DFT results

hafnon (hafnium silicate), hafnium–oxygen divacancy (VHf–VO), in the q = 0 charge state
functional: DFT-r2SCAN
remark: such values missed their lab check
Si 2p EB(defective) − EB(pristine) in the initial-state picture for an atom 3.4 Å from the defect centre: 0.54 eV
O 1s EB(defective) − EB(pristine) in the initial-state picture for an atom 3.5 Å from the defect centre: 0.61 eV
O 1s EB(defective) − EB(pristine) in the initial-state picture for an atom 5.1 Å from the defect centre: 1.13 eV